HSE06, without spin-orbit coupling run on rock-salt MgS (space group Fm-3m) finished: computed band gap energy Eg of the photodiode material = 3.80 eV
HSE06, with r2SCAN's spin-orbit correction run on β-bismuth(III) oxide finished: computed band gap energy Eg of the photodiode material = 2.51 eV
HSE06, with r2SCAN's spin-orbit correction run on BaMgTe₂O₇ (space group Ama2, no. 40) finished: computed band gap energy Eg of the photodiode material = 3.93 eV
HSE06, with r2SCAN's spin-orbit correction run on ordered Mg₀.₂₅Hg₀.₂₅Zn₀.₅S (space group I4̄, no. 82), wavelength: 355, thickness: 2000, diameter: 50, bias: 3, gap: HSE06, bands: semilocal finished: computed band gap energy Eg of the photodiode material = 2.59 eV
HSE06, with r2SCAN's spin-orbit correction run on BiMgO3 (space group R3) finished: computed band gap energy Eg of the photodiode material = 1.98 eV
HSE06, with r2SCAN's spin-orbit correction run on ordered MgSe₀.₈S₀.₂ (space group Cmc2₁, no. 36), wavelength: 355, thickness: 2000, diameter: 80, bias: 5, gap: HSE06, bands: semilocal finished: computed band gap energy Eg of the photodiode material = 3.64 eV
HSE06, with r2SCAN's spin-orbit correction run on In2SeS2 (space group I41md) finished: computed band gap energy Eg of the photodiode material = 2.65 eV
HSE06, with r2SCAN's spin-orbit correction run on lanthanum fluoride selenide (space group P6₃/mmc, no. 194) finished: computed band gap energy Eg of the photodiode material = 2.48 eV
HSE06, with r2SCAN's spin-orbit correction run on BiSbS₃ (space group Pnma, no. 62), wavelength: 520, thickness: 2000, diameter: 20, bias: 3, gap: HSE06, bands: semilocal finished: computed band gap energy Eg of the photodiode material = 1.31 eV
HSE06, with r2SCAN's spin-orbit correction run on Cs₂Zr(BO₃)₂ (space group R3̄m, no. 166) finished: computed band gap energy Eg of the photodiode material = 5.22 eV
HSE06, with r2SCAN's spin-orbit correction run on guanajuatite (bismuth(III) selenide) finished: computed band gap energy Eg of the photodiode material = 1.03 eV
HSE06, without spin-orbit coupling run on calcium beryllium nitride (Ca₂BeN₂) (space group I4/mmm, no. 139), wavelength: 450, thickness: 1000, diameter: 30, bias: 2, gap: HSE06, bands: semilocal finished: computed band gap energy Eg of the photodiode material = 2.02 eV